Calculated properties

crystal	symmetry	case	theory	remark	result
α-GeTe	R3m	(11-20) surface, 8.3 Å film	DFT (PBEsol)	-	⟨dNN⟩ 2.773 Å; film thickness measured between the outermost atomic centers 6.467 Å; minimum distance between any two atoms 2.772 Å
hexagonal BaReH₉	P6₃/mmc	-	DFT (PBE)	-	εs 12.3
trigonal Ta₂TiC₃	P3̄m1	-	DFT (PBEsol)	-	mean density of states in a window of roughly ±0.2 eV centred on EF 0.314 states/eV per atom
trigonal Al₂NP	P3m1	Si_P, 1 in every 9 substituted	r2SCAN meta-GGA	-	a-axis length 3.445 Å; cell parameter along the c axis 5.822 Å; average of the 4 shortest interatomic distances from the doping site 2.324 Å; volumetric strain based on volume per atom 0.110 %
La2Mg17	R-3m	Ba substituting for La, 1 in 4	r2SCAN meta-GGA	-	a-axis length 10.40 Å; cell parameter along the c axis 15.33 Å; average of the 19 shortest interatomic distances from the doping site 3.851 Å; volumetric strain based on volume per atom 1.746 %
monoclinic ScTaGa₂Si₂ (100)	C2	6.7 Å thin film	DFT (PBE)	-	computed bandgap energy 0.00 eV
hexagonal KMgSb	P6₃mc	As_Sb, 1 in every 8 substituted	DFT (PBEsol)	-	a-axis length 4.761 Å; cell parameter along the c axis 11.61 Å; average of the 3 shortest interatomic distances from the doping site 2.632 Å; volumetric strain based on volume per atom -2.112 %
hexagonal BaAgBi	P6₃/mmc	neutral V_Ba, pure-element reservoirs, 24-atom supercell	r2SCAN+D3(BJ)	-	ΔEf 4.38 eV
rhombohedral BiSbSTe₂	R3m	sheet, 1 layer thick	HSE06 hybrid DFT	doubtful: the step to a band edge, which was taken from another method's bands, may not hold here	electron affinity (EA) 4.73 eV
rhombohedral CsCaH₃	R3̄m	ε_biaxial = -1%, strain plane (111) in the ordered-cell basis	DFT (PBE)	-	computed max. energy gap near EF 2.961 eV; computed energy gap between occupied and unoccupied states 2.961 eV
orthorhombic NiGe (100)	Pnma	10.6 Å thin film	DFT (PBEsol)	-	WF 4.69 eV
monoclinic AgAl₄ (100)	C2/m	8.2 Å thin film	DFT-LDA	-	computed bandgap energy 0.00 eV
CdSnPAs	R3m	(11-20) surface, 8.5 Å film	DFT (PBE)	doubtful: it includes the strain energy of another functional's geometry	specific surface energy 0.33 J m⁻²
MoN	P63/mmc	(10-10) surface, 12.4 Å film	DFT (PBE)	-	mean density of states in a window of roughly ±0.2 eV centred on EF 0.532 states/eV per atom
rhombohedral CdCl₂	R3̄m	sheet, 2-layer slab	PBE+D3(BJ)	-	cleaving energy 0.20 J m⁻²
trigonal Ga₃PAsSb (112̄0)	P3m1	8.1 Å thin film	DFT (PBEsol)	-	ionization energy 4.88 eV
monoclinic Sn₂GeSi₃N₈	Pm	-	DFT (PBE)	-	V/N 12.8 Å³/atom
hexagonal Nb₃CN₂	P6̄m2	P_C, 1 in every 4 substituted	DFT (PBE)	doubtful: it includes the strain energy of another functional's geometry	substitution energy E_sub 0.48 eV
cubic AgSn₂	Fm3̄m	neutral V_Ag, silver-rich, 24 atoms/cell	DFT (PBEsol)	doubtful: it includes the strain energy of another functional's geometry	ΔEf 0.67 eV
CuCr2S4	I41/amd	Pt substituting for Cr, 1 in 8	DFT (PBEsol)	-	substitution energy E_sub 0.81 eV
rhombohedral ordered Sn₀.₂Si₀.₈C	R3m	neutral Sn_Si (site 1 of 4), pure-element reservoirs, 40-atom supercell	SevenNet-l3i5 (machine-learned potential)	-	ΔEf 2.63 eV
trigonal In₃As₂Sb (112̄0)	P3m1	8.8 Å thin film	r2SCAN meta-GGA	-	electron affinity (EA) 3.92 eV
Sn₃S₄Se₂	-	neutral Se_S (site 3 of 4) in a sheet, 27-atom supercell	HSE06@PBE	doubtful	electron affinity (EA) 4.71 eV
rhombohedral BiFe₂AlO₆	R3	neutral Feᵢ, 40-atom supercell	DFT (PBE)	doubtful: the moment doesn't fit the electron count, so bands are partly filled on this k-mesh	computed max. energy gap near EF 0.452 eV; computed energy gap between occupied and unoccupied states 0.000 eV